PBEsol gives MnCdSe<sub>2</sub> [P-6m2] ((4,4) superlattice) (remark: not the ground state) a heat of formation of -0.3 eV/atom.